O substituting for H (O_H) in fcc ScH₂ (12.5% O doping) was studied in DFT-LDA, where its density of states within about 0.4 eV of the Fermi level equals 0.319 states/eV per atom.
Within DFT (PBE), GaAl in Aem2, No. 39 is found to have a density of states within about 0.4 eV of the Fermi level of 0.212 states/eV per atom.